Li4NbO4 (I4/m, No. 87)
functional: r²SCAN
reflectance contrast between polarisations at 555 nm: 80 points

CsLa2AgHgTe5 (P21/c)
functional: r²SCAN
total magnetic moment per atom: 0.00 μB per atom

GaMg3N3 (P2/m, No. 10)
functional: HSEsol
total magnetic moment per atom: 0.00 μB per atom

Zn3H2Cl4 (Fdd2)
functional: HSE06
total magnetic moment per atom: 0.00 μB per atom

GeO4Ti (P2/c, No. 13)
functional: r2SCAN, of the electrons alone, at long wavelengths
refractive index anisotropy (Δn): 0.123
index of refraction (n): 2.345

O5Si2Tl2 (Pbcn, No. 60)
functional: r2SCAN, without spin-orbit coupling, at 300 K
electron density-of-states effective mass: 1.71 m0
hole density-of-states effective mass: 1.97 m0

Mg4Ti2Ta3N9 (C2/m)
functional: r2SCAN, from the optical spectrum
Drude plasma frequency: 3.56 eV

LaO6Rh2Sr (Pmn21, No. 31)
functional: r²SCAN
E_form: -2.12 eV atom⁻¹

Al3Pd4Zn (I4/mmm, No. 139)
functional: r²SCAN
incompressibility: 168 GPa

lithium disilicate (Li2Si2O5) (Imm2, No. 44)
functional: r²SCAN
total magnetic moment per atom: 0.00 μB per atom

YInSiO4 (Pnma)
functional: an independent-particle absorption spectrum (r2SCAN, shifted to HSE06's gap)
theoretical blueshift of the optical absorption onset from the electronic band gap: 0.00 eV
Δn(589 nm): 0.946
refractive index n (λ = 589 nm): 2.52

ordered PbAs0.25P0.75 (P-3, No. 147), temperature: 600, bands: hse06, carriers: holes, doping: 19
functional: perturbation theory (r2SCAN)
clamped-ion permittivity ε_∞ used for AMSET transport calculations: 16.0